Computed values

platinum palladium silicide (PtPdSi2) (Pmn2_1), (100) face, 3.6 Å thin film by r2SCAN → density of electronic states g(E) within roughly 0.2 eV on either side of the Fermi level 0.603 states/eV per atom
FeCo, (110) film, about 10 Å thick by r2SCAN → density of electronic states g(E) within roughly 0.2 eV on either side of the Fermi level 0.416 states/eV per atom, near-EF spin polarization -40.01 %, largest local magnetic moment (spin contribution) 3.070 μB
FeB-type HfSi (Pnma), (010) surface, 7.5 Å film by PBEsol → density of electronic states g(E) within roughly 0.2 eV on either side of the Fermi level 0.491 states/eV per atom
zirconium niobium carbide (ZrNbC2) (R-3m) by PBE → density of electronic states g(E) within roughly 0.2 eV on either side of the Fermi level 0.321 states/eV per atom, Fermi velocity averaged over the Fermi surface 6.247 10⁵ m/s
rock salt AlAs (Fm-3m), (001) face, 7.9 Å thin film by PBE+D3(BJ) → density of electronic states g(E) within roughly 0.2 eV on either side of the Fermi level 0.538 states/eV per atom
hexagonal close-packed Ir, (10-10) face, 11.8 Å thin film by r2SCAN → density of electronic states g(E) within roughly 0.2 eV on either side of the Fermi level 1.348 states/eV per atom
Sn, (111) film, about 8 Å thick, with Ge for the outermost Sn by PBEsol → density of electronic states g(E) within roughly 0.2 eV on either side of the Fermi level 0.366 states/eV per atom
KFe2As2 (I4/mmm) by AM05 → density of electronic states g(E) within roughly 0.2 eV on either side of the Fermi level 0.890 states/eV per atom, near-EF spin polarization -66.80 %, largest local magnetic moment (spin contribution) 0.845 μB
TlInBi2 (Pmma), (100) surface, 4.8 Å film by revPBE (remark: doubtful) → density of electronic states g(E) within roughly 0.2 eV on either side of the Fermi level 0.364 states/eV per atom
niobium vanadium silicide (NbV2Si6) (C222) by AM05 → density of electronic states g(E) within roughly 0.2 eV on either side of the Fermi level 0.489 states/eV per atom
intermetallic CoCu (R-3m), (11-20) face, 7.4 Å thin film by PBE → density of electronic states g(E) within roughly 0.2 eV on either side of the Fermi level 0.971 states/eV per atom, near-EF spin polarization -65.87 %, largest local magnetic moment (spin contribution) 1.779 μB
calcium magnesium silicide (CaMgSi), (11-20)-cut slab, about 9 Å thick, orientation given in the ordered crystal's axes, with scandium in place of the outermost magnesium by PBEsol → density of electronic states g(E) within roughly 0.2 eV on either side of the Fermi level 0.940 states/eV per atom
intermetallic NiAgIn4 (I422), (100) face, 13.6 Å thin film by PBEsol → density of electronic states g(E) within roughly 0.2 eV on either side of the Fermi level 0.488 states/eV per atom
Ni2GeSi (P21), (100) surface, 4.6 Å film by r2SCAN → density of electronic states g(E) within roughly 0.2 eV on either side of the Fermi level 0.375 states/eV per atom
BaCuRuAs2 (I-4m2), (100) surface, 4.1 Å film by PBE → density of electronic states g(E) within roughly 0.2 eV on either side of the Fermi level 0.698 states/eV per atom
hafnium zirconium titanium nitride (HfZr2TiN2) (Amm2), (010) face, 7.6 Å thin film by PBEsol → density of electronic states g(E) within roughly 0.2 eV on either side of the Fermi level 0.894 states/eV per atom